Computed values

According to sX-LDA, a (100) film of CdHgS2 (about 10 Å thick ({110} on the underlying cubic axes), with Se for the outermost S) has a calculated bandgap of 1.46 eV.
At the hybrid DFT (HSE06) level, the (110) surface plane of MgAgSn intermetallic (space group I4/mmm) (9.0 Å film) shows a DOS near EF (about ±0.2 eV) of 0.239 states/eV per atom.
At the PBEsol+SOC level, the (100) surface plane of strontium gold copper germanide (SrAuCuGe₂) (space group I4̄m2) (10.9 Å film) shows an electron work function of 3.95 eV.
According to DFT (PBEsol), Ag1 B1 C4 N2 P2 (space group Cmm2) (remark: doubtful: the cell and its end members may not have kept one structure) has an alloy formation enthalpy from the P4̄3m parent compounds AgBC₄N₄ and AgBC₄P₄ of -33.87 meV atom⁻¹.
According to DFT (PBEsol), a thin (100)-oriented layer of VCo₄Ga₃ intermetallic (about 8 Å thick ({110} on the underlying cubic axes), with Ir for the outermost Co) has an electron work function of 4.76 eV.
According to DFT (r2SCAN), strontium yttrium copper sulfide (SrYCuS₃) (space group P2₁/m) has a formation energy of -1.96 eV atom⁻¹.
According to hybrid DFT (HSE06), substitutional Cd on the Al site (Cd_Al) (site 2 of 2) in scandium gallium aluminum nitride (Sc₂GaAl₂N₅) (space group R3m) (1 in 8) has a calculated widest DOS gap near the Fermi level EF of 1.911 eV, a calculated highest occupied to lowest unoccupied eigenvalue gap of 0.000 eV, a total spin moment per cell of 1 μB and a largest on-site spin moment of 0.106 μB.
At the MS-PBEl level, the (112̄0) surface plane of CaPtGa intermetallic (space group P6̄m2) (6.4 Å film) shows a DOS near EF (about ±0.2 eV) of 0.611 states/eV per atom.
At the DFT (r2SCAN) level, the (101̄0) surface plane of YIrBi intermetallic (space group P6̄2m) (6.6 Å film) shows a γ_surf of 1.07 J/m2.
According to DFT (r2SCAN), Pb5 S1 Se2 Te2 (space group Imm2) has a harmonic mean of the directional hole effective masses of 0.135 m₀.
According to MVS, substitutional Al on the O site (Al_O) (site 1 of 3) in gamma-Ti₃O₅ (1 in 20) (remark: doubtful: the average over energy may be far from the value at the Fermi level itself, and can even change the other way) has a DOS near EF (about ±0.4 eV) of 0.517 states/eV per atom.
At the hybrid DFT (HSE06) level, a (110) film of Zr5NO2 (about 10 Å thick (on the ordered crystal's own axes), with S for the outermost O) shows a DOS near EF (about ±0.2 eV) of 0.476 states/eV per atom.
According to vdW-DF-cx, the (010) surface plane of barium silicide (BaSi) (space group Pnma) (10.2 Å film) has an electron work function of 2.67 eV.
At the DFT (PBEsol) level, the (110) surface plane of TiRu₃RhAl₃ intermetallic (space group P4mm) (4.2 Å film) shows a DOS near EF (about ±0.2 eV) of 1.270 states/eV per atom.
According to SevenNet-0 (machine-learned potential), magnesium molybdenum tungsten nitride (Mg₂MoWN₄) (space group C2/m) has a Hill shear modulus of 74.51 GPa, a Hill-averaged Young's modulus of 204.2 GPa, a highest zone-center phonon frequency of the computed cell of 763.9 cm^-1, an alloy formation enthalpy from the P63/mmc parent compounds MgMoN₂ and MgWN₂ of -0.639 meV atom⁻¹, a Poisson's ratio from the Hill-averaged bulk and shear moduli of 0.370 and a longitudinal acoustic velocity (polycrystalline average) of 6.686 km/s.
According to DFT (r2SCAN), Pd₅Pt₇Al₄ intermetallic (space group Amm2) (remark: doubtful) has a 589 nm extinction coefficient of 3.925.